Simulation summary

gas-phase dissociative electron attachment e⁻ + TiF4(NCMe) → TiF3(NCMe) + F⁻, NCMe: acetonitrile by CCSD(T)//ωB97X-D3(BJ) (remark: not checked against measurements; some of this molecule's thresholds have a large triples correction) => 0 K thermochemical limit for the reaction 2.11 eV
the gas-phase dissociative electron attachment e⁻ + Hf(NMe2)3(OAc) → Hf(NMe2)3⁻ + OAc by B2GP-PLYP-D3(BJ)//ωB97X-D3(BJ) (remark: not checked against measurements) => 0 K thermochemical limit for the reaction 5.74 eV
the gas-phase dissociative electron attachment e⁻ + BMe2(CH2Ph) → BMe(CH2Ph) + CH3⁻ by r2SCAN-D4//ωB97X-D3(BJ) (remark: not checked against measurements) => 0 K thermochemical limit for the reaction 4.22 eV
gas-phase dissociative ionization e⁻ + In(NH2)(NHtBu)2 → In(NHtBu)2⁺ + NH2 + 2 e⁻ by r2SCAN-D4//ωB97X-D3(BJ) (remark: not checked against measurements) => 0 K thermochemical limit for the reaction 8.74 eV
the gas-phase dissociative electron attachment e⁻ + AsCl2(hmds) → AsCl(hmds) + Cl⁻, hmds: bis(trimethylsilyl)amido by ωB97M-V//ωB97X-D3(BJ) (remark: not checked against measurements) => 0 K thermochemical limit for the reaction -0.36 eV
gas-phase ion-pair formation e⁻ + SeH(SMe) → SeH⁻ + SMe⁺ (rearranged) + e⁻ by B2GP-PLYP-D3(BJ)//ωB97X-D3(BJ) (remark: not checked against measurements) => 0 K thermochemical limit for the reaction 8.12 eV
the gas-phase dissociative ionization e⁻ + AsMe2(OtBu) → AsMe(OtBu)⁺ + CH3 + 2 e⁻ by CCSD(T)//ωB97X-D3(BJ) (remark: not checked against measurements) => 0 K thermochemical limit for the reaction 9.70 eV
gas-phase ion-pair formation e⁻ + Sn(NMe2) → Sn⁻ + NMe2⁺ (rearranged) + e⁻ by B2GP-PLYP-D3(BJ)//ωB97X-D3(BJ) (remark: not checked against measurements) => 0 K thermochemical limit for the reaction 7.22 eV
PdF(hfac) + e⁻ → PdF + hfac⁻ (gas-phase DEA), hfac: hexafluoroacetylacetonato by PBE0-D3(BJ)//ωB97X-D3(BJ) (remark: not checked against measurements) => 0 K thermochemical limit for the reaction -1.13 eV
gas-phase dissociative ionization e⁻ + W(CO)5(NMe3) → W(CO)4(NMe3) + CO⁺ + 2 e⁻ by PBE0-D3(BJ)//ωB97X-D3(BJ) (remark: not checked against measurements) => 0 K thermochemical limit for the reaction 15.80 eV
gas-phase dissociative electron attachment e⁻ + P(NEtMe)2(OH) → P(NEtMe)(OH)⁻ + NEtMe by r2SCAN-D4//ωB97X-D3(BJ) (remark: not checked against measurements) => 0 K thermochemical limit for the reaction 2.29 eV
gas-phase dissociative ionization e⁻ + P(SMe)3 → P(SMe)2⁺ + SMe + 2 e⁻ by ωB97M-V//ωB97X-D3(BJ) (remark: not checked against measurements) => 0 K thermochemical limit for the reaction 9.31 eV
gas-phase ion-pair formation e⁻ + Se(NEt2)(OH) → Se(NEt2)⁺ + OH⁻ + e⁻ by PBE0-D3(BJ)//ωB97X-D3(BJ) (remark: not checked against measurements) => 0 K thermochemical limit for the reaction 8.41 eV
gas-phase dissociative electron attachment e⁻ + Nb(tBu)F4 → Nb(tBu)F3⁻ + F by PBE0-D3(BJ)//ωB97X-D3(BJ) (remark: not checked against measurements; a ground state's spin is unsure) => 0 K thermochemical limit for the reaction 4.48 eV
gas-phase DEA pathway of Co(CF₃)(CO)₃ with Co(CF₃)(CO)₂⁻ as the ionic fragment and CO as the neutral fragment by B2GP-PLYP-D3(BJ)//ωB97X-D3(BJ) (remark: not checked against measurements; the double hybrid and the other functionals disagree; a ground state's spin is unsure; spin-contaminated) => 0 K thermochemical limit for the reaction 0.61 eV
gas-phase ion-pair formation e⁻ + CrO2(NEtMe)2 → CrO(NEtMe)2⁺ + O⁻ + e⁻ by B2GP-PLYP-D3(BJ)//ωB97X-D3(BJ) (remark: not checked against measurements; the double hybrid and the other functionals disagree) => 0 K thermochemical limit for the reaction 12.98 eV
gas-phase ion-pair formation e⁻ + SbCl3(NHMe2) → SbCl2(NHMe2)⁺ + Cl⁻ + e⁻ by ωB97M-V//ωB97X-D3(BJ) (remark: not checked against measurements) => 0 K thermochemical limit for the reaction 6.00 eV
the gas-phase ion-pair formation e⁻ + ZnH(NMe2) → ZnH⁻ + NMe2⁺ (rearranged) + e⁻ by B2GP-PLYP-D3(BJ)//ωB97X-D3(BJ) (remark: not checked against measurements) => 0 K thermochemical limit for the reaction 8.02 eV
gas-phase dissociative ionization e⁻ + P(NMe2) → P + NMe2⁺ (rearranged) + 2 e⁻ by ωB97M-V//ωB97X-D3(BJ) (remark: not checked against measurements) => 0 K thermochemical limit for the reaction 8.76 eV
gas-phase ion-pair formation e⁻ + Co(CO)2(NO)(py) → Co(CO)(NO)(py)⁻ + CO⁺ + e⁻, py: pyridine by ωB97M-V//ωB97X-D3(BJ) (remark: not checked against measurements; the double hybrid and the other functionals disagree; spin-contaminated) => 0 K thermochemical limit for the reaction 14.33 eV
the gas-phase dissociative ionization e⁻ + WCl5(NiPr2) → WCl5⁺ + NiPr2 + 2 e⁻ by r2SCAN-D4//ωB97X-D3(BJ) (remark: not checked against measurements) => 0 K thermochemical limit for the reaction 10.25 eV
the gas-phase ion-pair formation e⁻ + Zr(NHtBu)(OMe)3 → Zr(OMe)3⁻ + NHtBu⁺ (rearranged) + e⁻ by PBE0-D3(BJ)//ωB97X-D3(BJ) (remark: not checked against measurements) => 0 K thermochemical limit for the reaction 8.61 eV
gas-phase ion-pair formation e⁻ + AsH(NMe2) → AsH⁻ + NMe2⁺ (rearranged) + e⁻ by r2SCAN-D4//ωB97X-D3(BJ) (remark: not checked against measurements) => 0 K thermochemical limit for the reaction 7.16 eV
gas-phase ion-pair formation e⁻ + YCl3(PMe3) → YCl3⁻ + PMe3⁺ + e⁻ by B2GP-PLYP-D3(BJ)//ωB97X-D3(BJ) (remark: not checked against measurements) => 0 K thermochemical limit for the reaction 7.78 eV